Simulation summary

compound & symmetry & functional & net moment [μB per atom] \\
\hline
orthorhombic GeVO4 & Cmmm, No. 65 & r2SCAN+U & 0.00 \\